Computed values

crystal	system	theory	remark	result
w-ZnO:Mg with Mg at 50% of cation sites, located in every other (0001) cation plane	no applied stress or strain, Zn24Mg24O48 cell, mono-domain	r2SCAN+rVV10	not checked against measurements	elastic constant C11 209 GPa; elastic constant C12 120 GPa; elastic constant C13 106 GPa; elastic constant C33 179 GPa; elastic constant C44 46 GPa
wurtzite AlN with Sc on 50% of the cation sites, with the dopants filling adjacent basal planes in turn	stress-free, Al24Sc24N48 cell, single domain	HSE06	-	elastic constant C11 285 GPa; elastic constant C12 120 GPa; elastic constant C13 131 GPa; elastic constant C33 226 GPa; elastic constant C44 72 GPa
wz-GaN with a cation-site Gd concentration of 50%	no applied stress, one SQS realization with cell contents Ga24Gd24N48, uniformly poled (one domain)	LDA	not checked against measurements	elastic constant C11 183 GPa; elastic constant C12 123 GPa; elastic constant C13 117 GPa; elastic constant C33 172 GPa; elastic constant C44 57 GPa
charge-compensated Gd/Sc co-doped polar orthorhombic ZrO2 (Pca2_1) with Gd on 6.25% and Sc on 6.25% of cation sites and vacancies on 3.12% of O sites	zero stress, single Zr28Gd2Sc2O62 SQS, single domain, axis 1 ∥ long axis, axis 3 ∥ P (fluorite reference)	LDA	not checked against measurements; a more distorted form of the stress-free polar phase is lower	elastic constant C11 346 GPa; elastic constant C22 378 GPa; elastic constant C33 384 GPa; elastic constant C23 137 GPa; elastic constant C13 134 GPa; elastic constant C12 160 GPa
wz-ZnO with a cation-site Mg concentration of 75%	no applied stress, one SQS realization with cell contents Mg36Zn12O48, uniformly poled (one domain)	HSE06	not checked against measurements	elastic constant C11 206 GPa; elastic constant C12 107 GPa; elastic constant C13 97 GPa; elastic constant C33 162 GPa; elastic constant C44 56 GPa
polar orthorhombic (Pca21) HfO2 with Y on 6.25% of the cation sites and Ta on 6.25% of the cation sites	(001) film at -2% biaxial strain, one quasi-random Hf28Y2Ta2O64 cell, single domain, axis 1 the long one and 3 along the polarization as counted from fluorite	PBEsol	not checked against measurements	elastic constant C11 449 GPa; elastic constant C22 403 GPa; elastic constant C33 412 GPa; elastic constant C23 151 GPa; elastic constant C13 145 GPa; elastic constant C12 198 GPa
AlN (wurtzite), O content 6.25% of anion sites, compensating cation vacancies 2.08% of cation sites	(0001) film at +3% biaxial strain, Al47N45O3 cell, single domain	PBEsol	not checked against measurements	elastic constant C11 314 GPa; elastic constant C12 93 GPa; elastic constant C13 104 GPa; elastic constant C33 247 GPa; elastic constant C44 117 GPa
polar orthorhombic (Pca21) HfO2 with Mg on 3.12% of the cation sites and compensating vacancies on 1.56% of the O sites	(001) film at +1% biaxial strain, one quasi-random Hf31MgO63 cell, single domain, axis 1 the long one and 3 along the polarization as counted from fluorite	r2SCAN+rVV10	not checked against measurements	elastic constant C11 341 GPa; elastic constant C22 392 GPa; elastic constant C33 385 GPa; elastic constant C23 121 GPa; elastic constant C13 97 GPa; elastic constant C12 119 GPa